Calculated properties

Compound; Space group; Case; experiment; Theory; Remark; Calculated E_g [eV]
WNbTa2C4 (110); P4mm; t_film = 6.6 Å; -; hybrid DFT (HSE06); -; 0.00
VNbO4; I41/a; (001) surface, 7.6 Å film; -; hybrid DFT (HSE06); -; 2.08
SnLa4Se3 (100); I4/mmm; t_film = 12.3 Å; -; hybrid DFT (HSE06); -; 0.00
BiPd4As3 (010); Imm2; t_film = 18.0 Å; -; hybrid DFT (HSE06); -; 0.00
InAlBSb3; Cm; (010) surface, 4.2 Å film; -; DFT (r2SCAN); -; 1.39
As4Te3; C2/m; -; -; optB88-vdW; -; 0.00
Al3Ga2CuY3; P-62m; -; -; HSEsol; -; 0.00
ZnIr2Hf (110); Fm-3m; t_film = 4.4 Å; -; hybrid DFT (HSE06); -; 0.00
La2SeS3; Imm2; -; -; sX-LDA; -; 2.01
SnHf2; I4/mcm; -; -; DFT (r2SCAN); -; 0.00
ZnNiHfMg (110); F-43m; t_film = 11.1 Å; -; SCAN+rVV10; -; 0.00
MgFe2; P63/mmc; (10-10) surface, 4.1 Å film; -; HSE12; -; 0.00
Pd2La2Ge; -; thin film exposing the (100) face, thickness t ≈ 11 Å (ordered-cell indices), Y substitution at the outermost La sites; -; DFT (r2SCAN); -; 0.00
RhInO3 perovskite (001); -; t_film = 7.9 Å; -; hybrid DFT (HSE06); -; 1.93
Co3RuLa2; P63/mmc; -; -; hybrid DFT (HSE06); -; 0.00
PtSi2; Pnnm; -; -; DFT (PBEsol); -; 0.00
MnTiF6; Fm-3m; (001) surface, 7.9 Å film; -; hybrid DFT (HSE06); -; 4.27
Ni5Pd2Co2; C2/m; -; -; HISS; doubtful: the cell isn't fully relaxed; 0.00
AlRu3Sc2 (010); Cmmm; t_film = 19.7 Å; -; DFT (r2SCAN); -; 0.00
Ir8Te9S3; P1; -; -; TPSSh; -; 0.36
SrSeO4 (strontium selenate); I41/a; (001) surface, t_film = 6.1 Å; -; HSE03; -; 5.54
Bi2ZnF8 (010); C2/m; t_film = 7.3 Å; -; hybrid DFT (HSE06); -; 5.91
Mo3Nb (110); Fm-3m; t_film = 8.9 Å; -; HSE12s; -; 0.00
TiNbVIr; -; (110) film, about 13 Å thick, with Ru for the outermost Ir; -; hybrid DFT (HSE06); -; 0.00
AlAgAu4Mg2 (11-20); R-3m; t_film = 11.4 Å; -; HSEsol; -; 0.00
RhKTe2 (11-20); R3m; t_film = 4.1 Å; -; hybrid DFT (HSE06); -; 0.00
Pt7Ag2; P-31m; (0001) surface, 20.7 Å film; -; hybrid DFT (HSE06); -; 0.00
Y4N2STe2; C2/m; -; -; hybrid DFT (HSE06); -; 1.53
Ni3Bi2Te2; -; (001) film, about 12 Å thick (on the ordered crystal's own axes), with Sb for the outermost Bi; -; HISS; -; 0.00
CaPt2AlSi; P4/nmm; (100) surface, 8.3 Å film; -; HSE12; -; 0.00
ThSe; Pm-3m; (110) surface, 10.2 Å film; bulk ThSe (Fm-3m): band gap = 0 eV (a metal, no gap); DFT (r2SCAN); -; 0.00
ZnMgS2 (110); I-42d; t_film = 3.9 Å; -; HISS; -; 4.66